Formula  Symmetry  Method  Hole mobility at 300 K (in the basal plane) [cm²/(V s)]  Hole mobility at 300 K (along c) [cm²/(V s)]  Hole mobility at 300 K (in the strained plane, on average) [cm²/(V s)]  Hole mobility at 300 K (normal to the strained plane) [cm²/(V s)]
Mg2SSe  R-3m  PBEsol on HSE06 bands + SOC  49.61  5.997  49.61  5.997